CsLi₃TiS₄ (cesium lithium titanium sulfide) in R3m / HSEsol / computed band-gap energy: 4.00 eV
Cr₃Ni₂C (chromium nickel carbide) in P4₁32 / r2SCAN / computed band-gap energy: 0.00 eV
Cs₃Mn₃InAsF₉ in C222 / HSE06 / computed band-gap energy: 2.72 eV
Na₃Cd₄VS₈ (sodium cadmium vanadium sulfide) in P4̄, start: HSE06 / GW (G0W0@HSE06) / computed band-gap energy: 2.42 eV